Simulation summary

Compound	Space group	Method	Remark	Result
orthorhombic Ga1 Y1 Zn2	Amm2	DFT-PBEsol	without LO-TO splitting	top zone-centre optical mode 225 cm^-1
Li2RbPSeS3	Cm	DFT (r2SCAN)	-	density ρ 2.711 g/cm3; mean nearest-neighbour (NN) spacing 2.341 Å; cell length a 8.400 Å; cell length b 9.345 Å; cell length c 6.269 Å; ∠(a, c) of the conventional cell 130.5 degrees